First-principles data

Calculations on the recoil ejection of Ga from the surface of GaN(101̄0) surface without adsorbates (kick 25° from the outward normal at a random open azimuth to the Ga atom with 3 Ga-N bonds to the surface, 0.26 Å below the highest atom, 0.99 nm² cell at 0 K, single trajectory after a 10.73 eV recoil) with r2SCAN molecular dynamics yield a magnetic moment within the Ga's atomic spheres (at 11.44 fs) of 0.00 μB, a magnetic moment within the Ga's atomic spheres (at 22.7 fs) of 0.32 μB, a magnetic moment within the Ga's atomic spheres (at 35.57 fs) of 0.00 μB, a magnetic moment within the Ga's atomic spheres (at 49.97 fs) of 0.01 μB, a magnetic moment within the Ga's atomic spheres (at 66.08 fs) of 0.01 μB and a magnetic moment within the Ga's atomic spheres (at 85.73 fs) of 0.01 μB.